DFT results

Crystal; Space group; Case; Theory; Remark; Result
CrMo (010); Cmmm; 8.5 Å slab; DFT (PBEsol); -; density of states within about 0.2 eV of the Fermi level 1.074 states/eV per atom
Sn3Pd12Nb; P4/mmm; -; r2SCAN+SOC; -; density of states within about 0.4 eV of the Fermi level 0.352 states/eV per atom
Zn3Ca2Ge (110); Pmc2_1; 11.4 Å slab; DFT (PBEsol); -; work function 4.35 eV
Mg12PtIn3; P4/mmm; neutral In vacancy (site 1 of 2), 32-atom cell; r2SCAN-L; -; density of states within about 0.4 eV of the Fermi level 0.427 states/eV per atom
CrRb2Cl4 (100); I4/mmm; 9.9 Å slab; PBEsol+U; -; "density of states within about 0.2 eV of the Fermi level 0.097 states/eV per atom; spin polarisation near the Fermi level 100 %; largest spin moment on one atom 3.904 μB"
Sn7In2 (10-10); P-31m; 4.9 Å slab; r2SCAN meta-GGA; doubtful: the cells may differ in a second way, such as a distortion that only some of them made, so their differences needn't come from the stated change; surface energy 0.33 J/m²
PdTiZr (101); P4/mmm; 12.2 Å slab; DFT (PBEsol); -; work function 3.28 eV
filled skutterudite Pt4LaGe12; -; neutral germanium-on-platinum antisite defect (Ge_Pt), 34-atom supercell, referenced to the pure elements; rev-vdW-DF2; doubtful: it includes the strain energy of another functional's geometry; defect formation energy 1.73 eV
GaAgOS (001); P2_1/c; 8.7 Å slab; HSE06 hybrid DFT; -; ionization potential 6.89 eV
ScAgSe2; P212121; (100) surface, 9.9 Å film; HSE06 hybrid DFT; -; ionization potential 5.81 eV
Pt3B2; R-3c; gallium substituting for boron (Ga_B), sublattice concentration 1/16; r2SCAN+rVV10+SOC; -; substitution energy 0.19 eV
AgAu2; I4_1/amd; -; HSE06 hybrid DFT; -; density of states within about 0.4 eV of the Fermi level 0.259 states/eV per atom
two-layer pseudowollastonite (CaSiO3); -; niobium substituting for silicon (Nb_Si) (site 1 of 2), sublattice concentration 1/6; HSE06 hybrid DFT; doubtful: two programs disagree under PBEsol; largest spin moment on one atom 0.457 μB
AlZnLa (110); C2/m; 11.8 Å slab; r2SCAN meta-GGA; -; "mean distance to the nearest neighbour 2.758 Å; distance between the film's outermost nuclei 10.37 Å; shortest distance between two atoms 2.494 Å"
MoNb2Ta5C8; C2/m; neutral carbon vacancy defect (Vac_C) (next to 2 Nb and 4 Ta), 32-atom supercell, referenced to the pure elements; r2SCAN meta-GGA; -; defect formation energy 0.79 eV
CdCaBaAs2 (010); Cmc2_1; 8.8 Å slab; r2SCAN meta-GGA; -; theoretical smallest direct gap 0.834 eV